## ScAu2Zn [#225], (110) surface, 4.6 Å thin film
DFT-PBEsol results
surface energy σ: 1.2 J m⁻²